Computed values

crystal & space group & functional & elastic stiffness constant C$_{11}$ [GPa] & elastic stiffness constant C$_{12}$ [GPa] & elastic stiffness constant C$_{13}$ [GPa] & elastic stiffness constant C$_{33}$ [GPa] & elastic stiffness constant C$_{44}$ [GPa] \\
\hline
tetragonal AgTaF$_{6}$ (silver hexafluorotantalate) & P4$_{2}$/mcm, tetragonal & PET-MAD-S 1.6 (machine-learned potential) & 52.48 & 40.21 & 30.78 & 51.10 & -3.64 \\